Computed values

Q: What does r²SCAN give for a rhombohedral Lu2OsAl3(11-20) slab [R-3m]?
A: The workfunction is 4.09 eV.

Task: estimate the r²SCAN result for the (100) surface of Mn2Os3Si [I4/mmm].
Answer: workfunction 4.83 eV

Task: estimate the r²SCAN result for a cubic HfNi7(110) slab [Fm-3m].
Answer: workfunction 4.15 eV

Q: What does r²SCAN give for a hexagonal AlTi4N4(10-10) slab [P63/mmc]?
A: The workfunction is 3.88 eV.

Task: estimate the r²SCAN result for a tetragonal Hf5Ru8In5(132) slab [I4/m].
Answer: workfunction 4.29 eV

Task: estimate the r²SCAN result for the (111) surface of L12 Ni3Ge [Pm-3m].
Answer: workfunction 4.91 eV

Task: estimate the r²SCAN result for an orthorhombic Ni2PtGa3(100) slab [P212121] (no spin).
Answer: workfunction 4.52 eV

Task: estimate the r²SCAN result for the (103) surface of IrPt3Si2 [I-42d].
Answer: workfunction 5.00 eV

Task: estimate the r²SCAN result for an orthorhombic Ti2Ge3Si(001) slab [Pmma].
Answer: workfunction 4.21 eV

Q: What does r²SCAN give for a rhombohedral NaHf2TaN4(0001) slab [R-3m]?
A: The workfunction is 2.34 eV.

Q: What does r²SCAN+rVV10 give for the (21-30) surface of TlBi2 [P6/mmm]?
A: The workfunction is 3.86 eV.

Q: What does r²SCAN give for a rhombohedral Ni3IrSe8(10-11) slab [R-3]?
A: The workfunction is 5.31 eV.

Q: What does r²SCAN give for a tetragonal Sr4Ti4CN7(001) slab [P-42m]?
A: The workfunction is 2.53 eV.

Q: What does r²SCAN give for a tetragonal HfZn2Al(212) slab [P4/mmm]?
A: The workfunction is 4.04 eV.

Q: What does GGA-PBEsol give for an orthorhombic CaNiIr(011) slab [Imma] (no spin)?
A: The workfunction is 2.83 eV.

Task: estimate the r²SCAN+rVV10 result for a hexagonal BaGe3(10-10) slab [P63/mmc].
Answer: workfunction 2.15 eV

Task: estimate the LDA result for the (10-14) surface of ZrTaC2 [R-3m].
Answer: workfunction 3.82 eV

Q: What does r²SCAN give for a trigonal SrAl2Ge2(01-11) slab [P-3m1]?
A: The workfunction is 3.38 eV.

Task: estimate the r²SCAN result for a monoclinic Co2SiP(001) slab [P21/m] (no spin).
Answer: workfunction 5.01 eV

Q: What does r²SCAN+rVV10 give for a rhombohedral ScNbC2(10-14) slab [R-3m]?
A: The workfunction is 4.28 eV.

Q: What does r²SCAN give for a cubic Ta6NiOs(321) slab [Pm-3] (no spin)?
A: The workfunction is 4.04 eV.

Q: What does r²SCAN give for the (0001) surface of Hf4Hg3PbN2 [P-3m1]?
A: The workfunction is 4.30 eV.

Task: estimate the r²SCAN result for a tetragonal Pt3Al(201) slab [P4/mbm].
Answer: workfunction 5.06 eV

Task: estimate the r²SCAN result for a cubic Ti9Pt7N2(211) slab [Pm-3m].
Answer: workfunction 4.32 eV